B4 Ti1 V1 (P6/mmm, #191), (10-13) surface
functional: r2SCAN
electron work function: 4.3 eV